Calculated properties

- Cu2ZnSnSSe3 (space group P1): rev-vdW-DF2 ΔEf -0.42 eV/atom